First-principles data

formula	system	functional	remark	Gibbs energy of the reactant complex relative to the separated reactants (25 °C) [kJ/mol]	Gibbs energy of the transition state relative to the separated reactants (Si-O forms, Si-O breaks and 4 H transfers, 25 °C) [kJ/mol]	Gibbs energy of the product complex relative to the separated reactants (25 °C) [kJ/mol]
aqueous cleavage of the Si-O bond of Si(OSiH3)2(CH3)-OSiH3 (a cluster model of a low-k organosilicate) by acetic acid	with 3 extra water molecules treated explicitly, 1 mol L⁻¹ etchant, direct pathway involving no adduct	ωB97M-V/SMD//B3LYP-D4	this method missed its lab check	30.1	95.0	51.7